At the DFT-r2SCAN level, BaCd2P2 (space group P-3m1) (-0.5% isotropic strain within the (11-20) plane) shows a CBM effective mass of 0.15 mₑ.

According to GFN1-xTB (tight binding), Ga4AlP5 (space group Imm2) (-0.5% isotropic strain within the (010) plane) has a strain-induced change in total energy of 0.499 meV atom⁻¹ and a ⟨σ_∥⟩ (tension positive) of -0.727 GPa.

According to MACE-MPA-0 (machine-learned potential), CaPbSe2 (space group R-3m) has an isotropic shear modulus μ (Hill approximation) of 25.99 GPa, a VRH-averaged elastic modulus E of 65.22 GPa, a c11 of 76.81 GPa, a c12 of 23.50 GPa, a c13 of 31.72 GPa and a c33 of 71.14 GPa.

At the DFT-PBEsol level, CaCd4La (space group F-43m) shows a formation energy per atom of -0.34 eV/atom.